Computed values

| compound | symmetry | functional | result |
|---|---|---|---|
| triclinic PuCsBr2Cl6 | P-1, #2 | r2SCAN+U | saturation magnetic polarisation J<sub>s</sub> 0.098 T |
| ScNi<sub>4</sub>Ir | F-43m | r2SCAN | saturation magnetic polarisation J<sub>s</sub> 0.37 T; spin polarization at E<sub>F</sub> -71 % |
| Rb<sub>2</sub>AgEuCl<sub>6</sub> | Fm-3m | r2SCAN+rVV10 | saturation magnetic polarisation J<sub>s</sub> 0.23 T; spin polarization at E<sub>F</sub> 100 % |
| Gd<sub>2</sub>(SO<sub>4</sub>)<sub>3</sub> | R-3c | r2SCAN | saturation magnetic polarisation J<sub>s</sub> 0.54 T |
| Mn<sub>2</sub>Co<sub>3</sub>Zn | Cmmm | r2SCAN | saturation magnetic polarisation J<sub>s</sub> 1.78 T; spin polarization at E<sub>F</sub> -26 % |
| Ti2Ni5Rh | Pbam | r2SCAN | saturation magnetic polarisation J<sub>s</sub> 0.068 T; spin polarization at E<sub>F</sub> -70 % |
| CsMn<sub>5</sub>Se<sub>8</sub> | C2/m | r2SCAN | saturation magnetic polarisation J<sub>s</sub> 0.72 T; spin polarization at E<sub>F</sub> 100 % |
| K<sub>3</sub>Mn<sub>2</sub>O<sub>8</sub> | R-3m | r2SCAN+U | saturation magnetic polarisation J<sub>s</sub> 0.058 T; spin polarization at E<sub>F</sub> 100 % |
| Na<sub>6</sub>Co(SO<sub>4</sub>)<sub>4</sub>·4H<sub>2</sub>O | P-1 | r2SCAN+U | saturation magnetic polarisation J<sub>s</sub> 0.084 T |
| CoNi<sub>5</sub>Ga<sub>2</sub> | Pbam | r2SCAN | saturation magnetic polarisation J<sub>s</sub> 0.40 T; spin polarization at E<sub>F</sub> -65 % |
| BaLa<sub>2</sub>Mn<sub>3</sub>O<sub>9</sub> | P-3c1 | r2SCAN+U | saturation magnetic polarisation J<sub>s</sub> 0.71 T; spin polarization at E<sub>F</sub> 100 % |
| Eu6CrSi2S14 | P3 | r2SCAN | saturation magnetic polarisation J<sub>s</sub> 0.91 T; spin polarization at E<sub>F</sub> 100 % |